DFT results

At the HSE06+SOC level, the ZnTe–Zn0.5Mg0.5Te heterointerface on MgSe0.6875Te0.3125(001) shows an electron barrier from the first layer into the second of 0.120 eV, a hole barrier from the first layer into the second of 0.326 eV, a calculated first layer's gap of 1.98 eV and a calculated second layer's gap of 2.42 eV.
At the HSE06+SOC level, the GaSb–AlAs0.3125Sb0.6875 heterointerface on In0.55Ga0.45As(001) shows an electron barrier from the first layer into the second of -0.0225 eV, a hole barrier from the first layer into the second of 0.704 eV, a calculated first layer's gap of 0.650 eV and a calculated second layer's gap of 1.33 eV.
At the HSE06+SOC level, In0.0625Ga0.9375As0.6875P0.3125/In0.25Al0.75P on GaAs(001) shows an electron barrier from the first layer into the second of -0.149 eV, a hole barrier from the first layer into the second of 0.724 eV, a calculated first layer's gap of 1.47 eV and a calculated second layer's gap of 2.05 eV.
According to HSE06+SOC, the In0.8125Ga0.1875As–In0.4375Ga0.5625As heterointerface on InP(001) has an electron barrier from the first layer into the second of 0.134 eV, a hole barrier from the first layer into the second of 0.0714 eV, a calculated first layer's gap of 0.421 eV and a calculated second layer's gap of 0.627 eV.
At the HSE06+SOC level, the In0.625Ga0.375Sb–In0.4375Al0.5625As0.5625Sb0.4375 heterointerface on In0.25Al0.75Sb(001) shows an electron barrier from the first layer into the second of 0.159 eV, a hole barrier from the first layer into the second of 0.493 eV, a calculated first layer's gap of 0.177 eV and a calculated second layer's gap of 0.830 eV.
At the HSE06+SOC level, the InAs–Al0.875Ga0.125As0.125Sb0.875 heterointerface on InP(001) shows an electron barrier from the first layer into the second of 1.08 eV, a hole barrier from the first layer into the second of -0.268 eV, a calculated first layer's gap of 0.319 eV and a calculated second layer's gap of 1.13 eV.
According to HSE06+SOC, Al0.625Ga0.375N/AlN on Al0.625Ga0.375N(0001) has an electron barrier from the first layer into the second of 0.625 eV, a calculated first layer's gap of 4.61 eV and a calculated second layer's gap of 5.43 eV.
At the HSE06+SOC level, the GaAs0.25Sb0.75–AlAs heterointerface on In0.3125Ga0.6875As(001) shows an electron barrier from the first layer into the second of -0.167 eV, a hole barrier from the first layer into the second of 1.31 eV, a calculated first layer's gap of 0.656 eV and a calculated second layer's gap of 1.80 eV.
At the HSE06+SOC level, the In0.5Al0.3125Ga0.1875As–In0.5Ga0.5As0.5Sb0.5 heterointerface on InP(001) shows an electron barrier from the first layer into the second of 0.0240 eV, a hole barrier from the first layer into the second of -0.729 eV, a calculated first layer's gap of 1.11 eV and a calculated second layer's gap of 0.409 eV.
At the HSE06+SOC level, the In0.5Al0.3125Ga0.1875As–In0.3125Ga0.6875As0.3125Sb0.6875 heterointerface on InP(001) shows an electron barrier from the first layer into the second of 0.136 eV, a hole barrier from the first layer into the second of -0.904 eV and a calculated first layer's gap of 1.11 eV.
According to HSE06+SOC, the In0.25Ga0.75As0.3125P0.6875–In0.125Al0.875As0.125P0.875 heterointerface on GaAs(001) has an electron barrier from the first layer into the second of -0.295 eV, a hole barrier from the first layer into the second of 0.520 eV, a calculated first layer's gap of 1.71 eV and a calculated second layer's gap of 1.93 eV.
According to HSE06+SOC, Hg0.6875Cd0.3125Te/Hg0.375Cd0.625S0.25Te0.75 on CdTe(001) has an electron barrier from the first layer into the second of 0.209 eV, a hole barrier from the first layer into the second of 0.180 eV, a calculated first layer's gap of 0.105 eV and a calculated second layer's gap of 0.495 eV.
According to HSE06+SOC, the In0.75Al0.25As–In0.625Al0.375As0.8125Sb0.1875 heterointerface on In0.875Al0.125As(001) has an electron barrier from the first layer into the second of 0.186 eV, a hole barrier from the first layer into the second of -0.118 eV, a calculated first layer's gap of 0.766 eV and a calculated second layer's gap of 0.835 eV.
According to HSE06+SOC, the GaSb–In0.5625Al0.4375P heterointerface on InAs0.0625P0.9375(110) has an electron barrier from the first layer into the second of -0.0844 eV, a hole barrier from the first layer into the second of 1.43 eV, a calculated first layer's gap of 0.416 eV and a calculated second layer's gap of 1.76 eV.
According to HSE06+SOC, the InAs0.9375Sb0.0625–In0.375Al0.625As0.875Sb0.125 heterointerface on InAs(001) has an electron barrier from the first layer into the second of 0.745 eV, a hole barrier from the first layer into the second of 0.0757 eV, a calculated first layer's gap of 0.212 eV and a calculated second layer's gap of 1.03 eV.
According to HSE06+SOC, the In0.8125Al0.125Ga0.0625As–In0.25Al0.75As0.25Sb0.75 heterointerface on In0.25Al0.75As0.25Sb0.75(001) has an electron barrier from the first layer into the second of 1.22 eV, a hole barrier from the first layer into the second of -0.169 eV, a calculated first layer's gap of 0.384 eV and a calculated second layer's gap of 1.44 eV.
At the HSE06+SOC level, In0.75Ga0.25As0.8125Sb0.1875/In0.25Al0.75As0.25Sb0.75 on InAs(001) shows an electron barrier from the first layer into the second of 1.31 eV, a hole barrier from the first layer into the second of -0.0183 eV, a calculated first layer's gap of 0.164 eV and a calculated second layer's gap of 1.46 eV.
At the HSE06+SOC level, the In0.625Ga0.375Sb–In0.25Al0.75As0.25Sb0.75 heterointerface on In0.25Al0.75Sb(001) shows an electron barrier from the first layer into the second of 0.607 eV, a hole barrier from the first layer into the second of 0.430 eV, a calculated first layer's gap of 0.177 eV and a calculated second layer's gap of 1.21 eV.
According to HSE06+SOC, the Zn0.125Cd0.875Se–MgSe heterointerface on Zn0.125Cd0.875Se(001) has an electron barrier from the first layer into the second of 1.20 eV, a hole barrier from the first layer into the second of 0.764 eV, a calculated first layer's gap of 1.45 eV and a calculated second layer's gap of 3.42 eV.
In the lab, the interface of Ge with Si (amorphous) shows a conduction band offset of 0.5 eV (Si's edge is the higher, film, a-Si/a-Ge, from optical gaps and measured zero valence offset). In the lab, the interface of Si with Ge shows a valence band offset of 0.2 eV (Ge's edge is the higher, (111) face, probably less accurate; Ge vacuum-deposited on cleaved Si(111) 2x1, UPS). According to HSE06+SOC, the Si–Ge heterointerface on Si0.75Ge0.25(001) has an electron barrier from the first layer into the second of 0.548 eV, a hole barrier from the first layer into the second of -0.926 eV, a calculated first layer's gap of 0.961 eV and a calculated second layer's gap of 0.583 eV.
At the HSE06+SOC level, the In0.5Al0.0625Ga0.4375As–Al0.3125Ga0.6875As0.75Sb0.25 heterointerface on InP(001) shows an electron barrier from the first layer into the second of 0.503 eV, a hole barrier from the first layer into the second of -0.195 eV, a calculated first layer's gap of 0.742 eV and a calculated second layer's gap of 1.05 eV.
According to HSE06+SOC, the In0.625Ga0.375As0.875Sb0.125–In0.375Al0.625As0.6875Sb0.3125 heterointerface on In0.25Al0.75As(001) has an electron barrier from the first layer into the second of 0.862 eV, a hole barrier from the first layer into the second of 0.0758 eV, a calculated first layer's gap of 0.354 eV and a calculated second layer's gap of 1.29 eV.
According to HSE06+SOC, the GaAs0.9375P0.0625–AlP heterointerface on GaAs0.1875P0.8125(001) has an electron barrier from the first layer into the second of -0.548 eV, a hole barrier from the first layer into the second of 1.26 eV, a calculated first layer's gap of 1.52 eV and a calculated second layer's gap of 2.23 eV.
According to HSE06+SOC, the In0.5Al0.125Ga0.375As–In0.625Ga0.375P heterointerface on InP(001) has an electron barrier from the first layer into the second of 0.284 eV, a hole barrier from the first layer into the second of 0.225 eV, a calculated first layer's gap of 0.825 eV and a calculated second layer's gap of 1.33 eV.
According to HSE06+SOC, In0.375Ga0.625As0.3125P0.6875/In0.5Ga0.5As0.1875P0.8125 on GaAs(001) has an electron barrier from the first layer into the second of 0.0175 eV, a hole barrier from the first layer into the second of 0.0658 eV, a calculated first layer's gap of 1.61 eV and a calculated second layer's gap of 1.69 eV.
According to HSE06+SOC, the Si–Si0.0625Ge0.84375Sn0.09375 heterointerface on Si0.59Ge0.41(001) has an electron barrier from the first layer into the second of 0.551 eV, a hole barrier from the first layer into the second of -1.02 eV, a calculated first layer's gap of 0.854 eV and a calculated second layer's gap of 0.388 eV.
According to HSE06+SOC, the In0.1875Al0.6875Ga0.125N–AlN heterointerface on AlN(0001) has an electron barrier from the first layer into the second of 1.30 eV, a calculated first layer's gap of 3.83 eV and a calculated second layer's gap of 5.64 eV.
According to HSE06+SOC, the In0.5625Ga0.4375As–In0.5Al0.5As0.75P0.25 heterointerface on InP(001) has an electron barrier from the first layer into the second of 0.646 eV, a hole barrier from the first layer into the second of 0.341 eV, a calculated first layer's gap of 0.601 eV and a calculated second layer's gap of 1.59 eV.
At the HSE06+SOC level, InAs0.875Sb0.125/AlSb on In0.75Al0.25As(001) shows an electron barrier from the first layer into the second of 1.20 eV, a hole barrier from the first layer into the second of -0.0987 eV, a calculated first layer's gap of 0.139 eV and a calculated second layer's gap of 1.24 eV.
At the HSE06+SOC level, the Ge0.9375Sn0.0625–Si0.3125Ge0.6875 heterointerface on Si0.3125Ge0.6875(001) shows an electron barrier from the first layer into the second of -0.0344 eV, a hole barrier from the first layer into the second of 0.454 eV, a calculated first layer's gap of 0.512 eV and a calculated second layer's gap of 0.931 eV.
At the a dielectric-dependent hybrid+SOC level, the K0.5Ag0.5NbO3–CaHf0.5Sn0.5O3 heterointerface on NdScO3(001) (remark: this method failed a lab check: barrier for electrons) shows an electron barrier from the first layer into the second of 2.98 eV.
According to HSE06+SOC, the Zn0.375Cd0.625Se–MgS0.1875Se0.8125 heterointerface on InP(001) has an electron barrier from the first layer into the second of 1.06 eV, a hole barrier from the first layer into the second of 0.931 eV, a calculated first layer's gap of 1.62 eV and a calculated second layer's gap of 3.61 eV.